First-principles data

r²SCAN predicts that La on top of SiGe(110) has an interfacial energy γ of -2.75 J/m^2.
r²SCAN predicts that Pt2Si on top of Si(001) has an interfacial energy γ of 0.637 J/m^2.
r²SCAN gives Ti on top of CdS(0001) an interfacial energy γ of -1.85 J/m^2.
r²SCAN gives Ti5Ge3 on top of ZnS(110) an interfacial energy γ of -0.240 J/m^2.
r²SCAN predicts that Er3Si5 on InAs(001) has an interfacial energy γ of 0.160 J/m^2.
r²SCAN gives C49-TiSi2 on CdTe(001) an interfacial energy γ of 0.652 J/m^2.
r²SCAN predicts that Sc on top of Ge(111) has an interfacial energy γ of -3.54 J/m^2.
r²SCAN predicts that Eu on top of ZnS(001) has an interfacial energy γ of -5.93 J/m^2.
r²SCAN gives Ru2Si on top of BeTe(110) an interfacial energy γ of 0.881 J/m^2.
r²SCAN gives Ni2Si on top of ZnS(110) an interfacial energy γ of 1.26 J/m^2.
r²SCAN gives Y on top of Cd2SeTe(110) an interfacial energy γ of -2.26 J/m^2.
r²SCAN predicts that Hf on top of ZnS(110) has an interfacial energy γ of -0.708 J/m^2.
r²SCAN predicts that AuGa2 on top of BeTe(110) has an interfacial energy γ of 1.06 J/m^2.
r²SCAN gives Lu on top of Si(111) an interfacial energy γ of -1.78 J/m^2.
r²SCAN gives Au on top of CdSe(0001) an interfacial energy γ of 0.567 J/m^2.
r²SCAN gives Y3Ge5 on ZnS(001) an interfacial energy γ of -0.300 J/m^2.
r²SCAN gives Sc3Si5 on top of Si(111) an interfacial energy γ of 0.625 J/m^2.
r²SCAN predicts that Eu on top of AlGaAs2(001) has an interfacial energy γ of -2.02 J/m^2.
r²SCAN predicts that Ag on top of BP(001) has an interfacial energy γ of 1.20 J/m^2.
r²SCAN gives Ti3SiC2 on top of In2AsP(110) an interfacial energy γ of -0.653 J/m^2.
r²SCAN predicts that La on top of AlSb(001) has an interfacial energy γ of -2.53 J/m^2.
r²SCAN gives V3Si on top of BeTe(110) an interfacial energy γ of 1.37 J/m^2.
r²SCAN gives K on top of ZnS(110) an interfacial energy γ of -1.82 J/m^2.
r²SCAN gives Hf3Si2 on top of Ga2AsSb(110) an interfacial energy γ of 0.732 J/m^2.